Calculated properties

According to DFT-r2SCAN, Ni<sub>Hf</sub> in Hf1 O2 (space group P4<sub>2</sub>/nmc, tetragonal) has a unpaired electrons (charge -4) of 0.0, a local moment on the Ni atom (charge +6, in its PAW sphere) of 0.09 μB, a local moment on the Ni atom (charge +5, in its PAW sphere) of 0.02 μB, a local moment on the Ni atom (charge -1, in its PAW sphere) of 1.99 μB, a local moment on the Ni atom (charge -2, in its PAW sphere) of 1.69 μB and a local moment on the Ni atom (charge -3, in its PAW sphere) of 0.94 μB.
At the PW6B95-D3(BJ)//ωB97X-D3(BJ) level, the gas-phase ligand-exchange reaction SiH<sub>3</sub>I + BH<sub>3</sub> → SiH<sub>4</sub> + BH<sub>2</sub>I (remark: not checked against measurements) shows an activation enthalpy at 298 K (from separated reactants, singlet path) of 27.2 kJ/mol.
At the G0W0@ωB97X-D3(BJ)//ωB97X-D3(BJ) level, gaseous TaF4(NHMe) (name: tetrafluoro(methylamido)tantalum) (remark: not checked against measurements) shows a binding energy of occupied level 1 (counted from the highest, with levels of like energy grouped) of 10.7 eV, a binding energy of occupied level 2 (counted from the highest, with levels of like energy grouped) of 13.6 eV, a binding energy of occupied level 3 (counted from the highest, with levels of like energy grouped) of 14.6 eV, a binding energy of occupied level 4 (counted from the highest, with levels of like energy grouped) of 14.7 eV, a binding energy of occupied level 5 (counted from the highest, with levels of like energy grouped) of 15.0 eV and a binding energy of occupied level 6 (counted from the highest, with levels of like energy grouped) of 15.4 eV.
According to DFT (LDA), BaTiO<sub>3</sub> in the perovskite structure with 4 Ca and 4 Hf substituting for Ba and Ti, respectively, per 8 f.u. (P1, one SQS, σ<sub>ij</sub> = 0, pseudocubic frame with a ≤ b ≤ c) (remark: not checked against measurements; the perovskite cell's tilts and polarity may come from its cation order) has a largest deviation of a cell angle from 90° of 0.1 degrees.
At the r²SCAN+rVV10 level, Fe_4 cluster on the clean MgO(100) surface (no reaction with the surface) (remark: this method missed its lab check; a larger cell may hold a lower, longer shape) shows an energy of the heaped or upright form less the flat-lying form of 0.01 eV.
At the CCSD(T)//ωB97X-D3(BJ) level, gas-phase Cu(Me-amd) + Cl -> Cu(CH<sub>3</sub>NC(CH<sub>3</sub>)NCH<sub>2</sub>) + HCl (Me-amd: N,N'-dimethylacetamidinate) (remark: the same calculation in ωB97M-V missed its lab check on transition metals' reaction enthalpies) shows a reaction enthalpy at 298 K of -95.0 kJ/mol.
At the r²SCAN ΔSCF on r²SCAN+rVV10 geometries level, an O atom (in C3H9O4Si; bonded to O and Si; accepting an H bond from O) of the adsorbed product of the step O-SiHMe(OEt)* + O3 → O-SiMe(OEt)(OOOH)* (earlier: SiHMe(OEt)2 binds at O-H and loses OEt as EtOH) on hydroxylated α-cristobalite SiO<sub>2</sub>(101) (single silanols, 4.9 OH/nm²) (adsorbate coverage of 0.61 per nm²) (remark: its lab check passed, but had no case like this; the product may have lower forms; less sure, as electrons probably drifted into a level that the hole pulls down) shows a core-level O 1s binding energy (from the vacuum level of the adsorbate-free surface, calibrated to one measured line) of 538.78 eV, a core-level O 1s binding-energy shift (relative to the substrate's own line) of 0.81 eV and a final-state (screening) part of the O 1s shift (relative to the substrate's own line) of -0.60 eV.
According to r²SCAN molecular dynamics, one impact of a neutral 35 eV Ar atom on amorphous InGaZnO<sub>4</sub> (bare surface) (normal incidence, aimed at a point 0.1 Å from the middle of the widest gap between the top atoms, trajectory passing 1.13 Å from O 1.8 Å below the top and 1.83 Å from Zn 2.4 Å below the top, slab at 0 K) (remark: one trajectory, not a mean; a learned potential made the glass) has a kinetic energy of the atoms that stay (at the run's end, after 432 fs) of 10.50 eV, a gain in potential energy (at the run's end, after 432 fs) of 11.90 eV and an energy carried off by the damping that stands for the surrounding solid (at the run's end, after 432 fs) of 10.43 eV.
According to DFT-r2SCAN, an O vacancy with 2 neighboring O replaced by 2 N, near the a-HfO<sub>2</sub>/a-In<sub>2</sub>O<sub>3</sub> interface (2.4 Å deep in a-In<sub>2</sub>O<sub>3</sub>, measured from interface 1) (remark: one site in one model; a lower structure may be missing; the defect moves or rebonds away from this site; an unsure charge correction; not checked against measurements) has a passivation reaction energy (negative if exothermic) exchanging atoms with N2 molecules and O2 molecules (Fermi level at mid-gap of amorphous In2O3) of 5.78 eV.
At the HSE06 ΔSCF level, an O atom (bonded to 1 H at 0.98 Å, 1 Fe at 2.18 Å and 2 In at 2.32 to 2.37 Å; bonded to the added H and Fe; 4.5 Å into the bixbyite In2O3 from the interface) at Fe on In's site with added H (charge +1; spin moment 5 μB; 3.8 Å into the bixbyite In2O3 from the interface) in a stack of Al<sub>2</sub>O<sub>3</sub> (amorphous) on In<sub>2</sub>O<sub>3</sub>(001) (bixbyite) (remark: atoms' shifts narrowly missed their lab check; one small model of the interface; the mean of any spin-split line) shows a core-level O 1s binding-energy shift (relative to the same atom without the defect) of 1.99 eV.
At the r²SCAN+rVV10 level, the reaction Si-Si + H2S → Si-SH + H-Si of one molecule with one Si-Si bond in hydrogenated a-SiC containing 42 atom % H (Si<sub>40</sub>C<sub>44</sub>H<sub>60</sub> supercell) (at one 2.21 Å bond picked for a low transition state, with the attacked Si bonded to 1 H, 2 C and 1 Si, and the leaving Si to 3 C and 1 Si at angles of 88°, 100° and 115° to the bond, with the molecule beside it, before it reacts) (remark: the glass is a bond-switching model) shows a distance from the attacked Si to the leaving Si of 2.21 Å, a distance from the attacked Si to the molecule's S of 3.72 Å, a distance from the molecule's S to the transferred H of 1.34 Å and a distance from the leaving Si to the transferred H of 4.76 Å.
According to a mean-field microkinetic model on r²SCAN+rVV10//rev-vdW-DF2 (worse than guessing on published processes), thermal ALD of CuAl2 on Al/Cu-terminated θ-CuAl2(101) from [CuCl]3, then AlCl3, then H2 (doses: 10 Pa for 2 s then 100 Pa for 10 s then 100 Pa for 10 s, with 5 s purges) (remark: this model missed its lab check; growth may be false or begin too cold, as the functionals may put it too far downhill; growth from the precursor alone may be false; saturation is unsure, as dense layers rebuild the surface; self-limited growth, off the film's composition) has a net Al growth per cycle (300 °C) of 0.00 atoms/nm², a net Cu growth per cycle (300 °C) of 0.53 atoms/nm², a net Al growth per cycle (400 °C) of 0.00 atoms/nm² and a net Cu growth per cycle (400 °C) of 4.6 atoms/nm².
According to LC-ωPBE-D3(BJ)/SMD//B3LYP-D4, the aqueous cleavage of the Si-N bond of Si(NH2)2(OH)-NHSiH3 (a cluster model of silicon nitride) by acid hydrolysis with H3O⁺ (1 further explicit water, etchant at 1 mol/L, associative path) (remark: this method missed its lab check; probably overstates the barrier, as another protonated group would leave first; with so few waters the barrier may be far off; ωB97M-V's Si-N barriers are far below those from measured etch rates) has a Gibbs energy barrier at 25 °C (largest rise from the reactants or any minimum reached first) of 92.4 kJ/mol and a log10 of the Eyring rate per bond in s⁻¹ (25 °C, 1 mol/L of etchant) of -3.4.
At the PBEsol on rescaled r²SCAN geometries level, an additional B atom in a-WN (averaged over cells, excluding ZPE) (remark: not checked against measurements; one hop may have a higher saddle; an unconverged hop may be higher; for H in metallic glasses such barriers are mostly above the measured ones; a learned potential made the glass) shows an activation energy of permeation (per atom, from α-rhombohedral B) of 1.88 eV.
According to DFT-r2SCAN, Mo<sub>Cd</sub> in zinc blende CdTe (spin-polarized, total moment 2 μB at charge state +2 and 3 μB at charge state +1) (remark: from an extrapolated curve; such barriers missed their lab check, and real ones can be far lower) has a classical capture barrier from the configuration-coordinate curves (electron capture at charge +2) of 0.28 eV and a classical capture barrier from the configuration-coordinate curves (hole capture at charge +1) of 0.00 eV.
According to RPBE on r²SCAN geometries, interstitial Sb in NiSi2 (space group Fm-3m) (remark: not checked against measurements; it pushes an atom of Si off its site) has a solution energy (against bulk Sb) of 5.21 eV.
According to DFT-PBEsol, the band of the antisymmetric Al-N stretch of N bonded to three Al and Si (mixed with the Si-C stretch of CH3 bonded to Al and Si; the lower in wavenumber of 2 such; one mode per cell) at the reacting site after the step SiMe3(NMe2) → SiMe3* + NMe2* on AlN(10-10) (bare) (0.9 nm² surface cell) (remark: the product may have lower forms) has a mean length of the stretching bonds of 1.950 Å.
At the LAK on r²SCAN geometries level, a Zn atom (bonded to 4 O; 2.46 Å from the defect) at an O vacancy holding two H (charge +2; as one H on metal and a hydroxyl; the missing O was bonded to 1 Ga and 3 Zn; nearest metals Ga at 1.8 Å, Zn at 1.9 Å, Zn at 2.5 Å, Ga at 3.2 Å and Zn at 3.2 Å) in a-Ga-Zn-O (cation ratio Ga:Zn = 1:5) (remark: such values missed their lab check; a learned potential made the glass) shows a quadrupole coupling C_Q of ⁶⁷Zn of -27.8 MHz.
At the DFT-PBEsol level, tetragonal (P42/nmc) HfO2 with Y on 3.12% of the cation sites and P on 3.12% of the cation sites (stress-free, one quasi-random Hf30YPO64 cell) (remark: the same calculation in r2SCAN+rVV10 missed its lab check) shows an energy relative to the polar Pca21 phase of -10.8 meV per formula unit.
At the optB88-vdW//rev-vdW-DF2 level, adsorbed RuH<sub>2</sub>(PF<sub>3</sub>)<sub>4</sub> reacting with adsorbed H to give adsorbed RuH(PF<sub>3</sub>)<sub>4</sub> plus adsorbed H<sub>2</sub> on the Al-terminated (100) surface of RuAl precovered with 13.6 H per nm² (supercell area of 1.61 nm²) (remark: the same calculation in rev-vdW-DF2 missed its lab check on clean surfaces' barriers; the clean surface's value is doubtful; the clean surface's cell may differ in width) shows an energy of the transition state less that on the clean surface, both relative to the gas of -0.77 eV.
According to transition-state theory with Eckart tunneling on ωB97M-V//ωB97X-D3(BJ), the gas-phase oxidative addition IrCp + H2O → IrHCp(OH) (remark: this method missed its lab check on rates; needs a change of spin, so may be far slower; another path, which needs no crossing of spins, may set the rate; overstated, as the saddle lies below the reactants; may be far slower at low pressure; strong spin-orbit coupling is left out) has a log10 of the reaction probability per collision (100 °C, singlet path, high-pressure limit) of 0.0, a log10 of the reaction probability per collision (200 °C, singlet path, high-pressure limit) of -0.3, a log10 of the reaction probability per collision (300 °C, singlet path, high-pressure limit) of -0.8 and a log10 of the reaction probability per collision (400 °C, singlet path, high-pressure limit) of -1.4.
At the HISS level, interstitial O in the near-interface region of the Al<sub>2</sub>O<sub>3</sub>/GaN(0001) system (interface 2: N-polar GaN (000-1) vs. amorphous Al<sub>2</sub>O<sub>3</sub>, site 5.1 Å inside the Al<sub>2</sub>O<sub>3</sub>, bonded to 2 Al + 1 O when charged 0, to 3 Al when charged -2) (remark: one site in one model; the defect moves or rebonds away from this site; its depth differs with its charge; the same calculation in HSE06 missed its lab check) shows an effective correlation energy U (charge -1) of -0.61 eV.
According to DFT-r2SCAN, an O atom (bonded to 1 In and 2 Zn; 2.53 Å from the defect) at an O vacancy (charge +2; the missing O was bonded to 2 In and 2 Zn; nearest metals Zn at 2.3 Å, In at 2.3 Å, In at 2.3 Å, Zn at 2.8 Å and Zn at 3.2 Å) in a-In–Ga–Zn–O with cation ratio In:Ga:Zn = 1:1:2 (remark: not checked against measurements; a learned potential made the glass; without the cell's charged background, about 0.2 eV higher per unit of positive charge; with the core hole its sign may differ) has an initial-state O 1s binding-energy shift (relative to its element's mean in the defect-free film) of 0.12 eV and an initial-state O 1s binding-energy shift (relative to the same atom without the defect) of 0.68 eV.
According to RPBE//rev-vdW-DF2, the reaction SiH4* + F* → SiH3* + HF* on Si-terminated Mo5Si3(110) (remark: only an estimate, as no saddle converged) has an activation barrier from the separately adsorbed reactants of 1.38 eV.